compound, case, functional, remark, "minimum removal energy over the sites sampled, any ligands coming from the surface [eV]"
"initially bare Cu(111), after adsorbing 27.3 H per nm²", "removal of one surface atom as CuH(g), 0.66 nm² cell", RPBE//r²SCAN+rVV10, "not checked against measurements; a rebuilt layer, which a real surface needn't reach; an upper bound", 2.39
pristine rutile TiO2(110) after substitution of 2 Cl for each of 2.6 O/nm², "removal of one surface atom as TiCl4(g), 1.15 nm² cell", RPBE//r²SCAN+rVV10, "not checked against measurements; a rebuilt layer, which a real surface needn't reach; an upper bound; sensitive to the slab's thickness", 0.79